Computed values

1. SiH3 adsorbed on the N(CH3)2-precovered Si-terminated Mo3Si(110) surface (3.7 N(CH3)2/nm²), 1.35 nm² of surface per periodic cell: rev-vdW-DF2 (remark: the layer rearranges into a higher form than its reference, and a lower one may exist; the search may have missed a lower arrangement of the layer) net atoms-in-molecules (AIM) charge of the adsorbate -0.31 e, change in work function due to adsorption 0.16 eV, highest harmonic vibrational frequency of the adsorbate 2005 1/cm
2. MoO2Br2 adsorbed on Mo(321) precovered with 16.2 B per nm², 1.11 nm² cell: rev-vdW-DF2 (remark: it may split as it lands; the search may have missed a lower arrangement of the layer) net atoms-in-molecules (AIM) charge of the adsorbate -1.24 e, change in work function due to adsorption 0.68 eV, highest harmonic vibrational frequency of the adsorbate 785 1/cm
3. CH adsorbed on the Ir(211) surface precovered with 5.5 × 10^14 O atoms/cm², 1.09 nm² of surface per periodic cell: rev-vdW-DF2 net atoms-in-molecules (AIM) charge of the adsorbate -0.26 e, change in work function due to adsorption 0.18 eV, highest harmonic vibrational frequency of the adsorbate 3012 1/cm
4. H2O2 adsorbed on amorphous Al2O3 with 7.2 F per nm², coverage 0.90 per nm², intact: r2SCAN+rVV10 (remark: one small patch, and a learned potential made the glass; the surface is metastable, as it has a lower form; a bond of the surface opens) net QTAIM charge of the adsorbate 0.00 e, shift in the local vacuum level above the surface upon adsorption -0.30 eV